Calculated properties

Formula; Case; Theory; Remark; Result
short-circuited Ru(0001)/Hf0.5Zr0.5O2(111)/Ru(0001) capacitor with a polar Pca2_1 film; 6 cation planes thick, ordered alloy, hcp Ru strained to fit the film, abrupt single-domain model, polarization counted from cubic fluorite, with Ta in place of the metal of the electrode's first plane at its top interface, polarized away from the top interface; r2SCAN+rVV10; "not checked against measurements; an electrode reconstructed"; "zero-field OOP polarization of the mid-film geometry (ref. cubic fluorite) 40.7 μC/cm2; electric displacement field at the center of the film 43.1 μC/cm2; relative change in out-of-plane lattice spacing from bulk to film center at the same in-plane lattice -0.1 %"
t-KNbO3(001) (space group P4mm) between Ir-terminated IrAl(001) electrodes in short circuit; 16 cation planes thick, ending in NbO2 below and KO above, CsCl-type IrAl strained to fit the film, abrupt single-domain model, polarized toward the top interface; r2SCAN+rVV10; "not checked against measurements; the electrode is strained by up to 6.1%; carriers spilled into the film in r2SCAN+rVV10, so barriers and fields reflect a pinned band edge, not the interface"; out-of-plane polarization of the mid-film structure, evaluated at zero field 33.3 μC/cm2
shorted thin-film capacitor of wurtzite-structured Ga0.67Sc0.33N(0001) with Si-terminated CoSi2(111) as top and bottom electrodes; 8 cation planes thick, ordered alloy with zigzag chains of the rarer cation, fluorite-type CoSi2 strained to fit the film, abrupt single-domain model; r2SCAN+rVV10; not checked against measurements; "out-of-plane zero-field polarization of the structure at the film center, relative to the layered hexagonal phase 117.9 μC/cm2; electric displacement field at the center of the film 119.9 μC/cm2; relative change in out-of-plane lattice spacing from bulk to film center at the same in-plane lattice 0.3 %; mean out-of-plane polar cation–anion displacement δ_z in the bulk crystal 0.58 angstrom"
a shorted capacitor of polar (Pca21) Hf0.5Zr0.5O2 (001) between Si-ended CoSi2(001) electrodes; 8 cation planes thick, ordered alloy, fluorite-type CoSi2 strained to fit the film, abrupt single-domain model, polarization counted from cubic fluorite, with 1/2 N added for each outermost cation at its top interface, polarized toward the top interface; r2SCAN+rVV10; "not checked against measurements; the electrode is strained by up to 5.1%"; "zero-field OOP polarization of the mid-film geometry (ref. cubic fluorite) 50.5 μC/cm2; electric displacement field at the center of the film 49.3 μC/cm2; relative change in out-of-plane lattice spacing from bulk to film center at the same in-plane lattice 0.1 %"
Ti(0001)/w-Al0.86Sc0.14N(0001)/Ti(0001) junction in short circuit; 8 cation planes thick, ordered alloy with zigzag chains of the rarer cation, hcp Ti strained to fit the film, single domain; r2SCAN+rVV10; "not checked against measurements; an interface reacted"; "out-of-plane zero-field polarization of the structure at the film center, relative to the layered hexagonal phase 127.4 μC/cm2; electric displacement field at the center of the film 130.3 μC/cm2; relative change in out-of-plane lattice spacing from bulk to film center at the same in-plane lattice 0.4 %"
a shorted capacitor of wurtzite Al0.67Sc0.33N (0001) between Ti-ended TiN(111) electrodes; 8 cation planes thick, ordered alloy with zigzag chains of the rarer cation, rock-salt TiN strained to fit the film, single domain, with 1/3 O added for each outermost cation at its top interface, polarized toward the top interface; r2SCAN+rVV10; "not checked against measurements; the electrode is strained by up to 5.6%"; "out-of-plane zero-field polarization of the structure at the film center, relative to the layered hexagonal phase 111.0 μC/cm2; electric displacement field at the center of the film 113.7 μC/cm2; relative change in out-of-plane lattice spacing from bulk to film center at the same in-plane lattice 0.7 %"
shorted capacitor of tetragonal (P4mm) BaTiO3 (001) on SrO-ended SrRuO3(001) and under Ir(001); 17 cation planes thick, ending in TiO2, cubic perovskite SrRuO3 and fcc Ir strained to fit the film, abrupt single-domain model, polarized away from the top interface, reached by spontaneous reversal from the opposite polarity; r2SCAN+rVV10; "not checked against measurements; a band edge is near the Fermi level in r2SCAN+rVV10, so carriers may spill into the film"; out-of-plane polarization of the mid-film structure, evaluated at zero field 31.3 μC/cm2
wurtzite-type Al0.86Sc0.14N(0001) layer contacted on both sides by grounded MoSi2(110) electrodes; 8 cation planes thick, ordered alloy with zigzag chains of the rarer cation, tetragonal MoSi2 strained to fit the film, abrupt single-domain model; r2SCAN+rVV10; "not checked against measurements; the electrode is strained by up to 7.5%; an electrode reconstructed"; "out-of-plane zero-field polarization of the structure at the film center, relative to the layered hexagonal phase 124.7 μC/cm2; electric displacement field at the center of the film 125.4 μC/cm2; relative change in out-of-plane lattice spacing from bulk to film center at the same in-plane lattice 0.2 %"
a shorted capacitor of polar (Pca21) HfO2 (001) between Ti-ended TiN(111) electrodes; 8 cation planes thick, rock-salt TiN strained to fit the film, abrupt single-domain model, polarization counted from cubic fluorite, with 1/2 O removed for each outermost cation at its top interface, polarized away from the top interface; r2SCAN+rVV10; not checked against measurements; "zero-field OOP polarization of the mid-film geometry (ref. cubic fluorite) 54.4 μC/cm2; electric displacement field at the center of the film 54.4 μC/cm2; relative change in out-of-plane lattice spacing from bulk to film center at the same in-plane lattice -0.1 %; mean out-of-plane polar cation–anion displacement δ_z in the bulk crystal 0.29 angstrom"